First-principles data

PuTe2Se in Cmcm; r2SCAN+rVV10; V/N: 28 Å³/atom
V2IrS6 in P-1; r2SCAN+rVV10; elastic stiffness constant C24: -10.9 GPa; elastic stiffness constant C25: 0.0 GPa; elastic stiffness constant C26: -0.8 GPa; elastic stiffness constant C34: -36.9 GPa; elastic stiffness constant C35: 0.4 GPa; elastic stiffness constant C36: 0.0 GPa